Computed values

La2Y2Sc3AlO12 (space group P-4) by MACE-MPA-0 (machine-learned potential) → formation energy -3.52 eV/atom
As1 Ga1 In1 Sb1 (space group P3m1, no. 156) by SevenNet-l3i5 (machine-learned potential) → volume 29.7 Å³/atom